PET-OMat-S (machine-learned potential) gives MnNi2Co (No. 156) a stiffness matrix element C44 of 71.62 GPa, a polycrystalline Poisson's ratio ν (Hill average) of 0.247, a polycrystalline P-wave velocity of 5.449 km s⁻¹, a polycrystalline transverse sound velocity of 3.159 km s⁻¹ and a θD from the mean sound velocity of 472.5 K.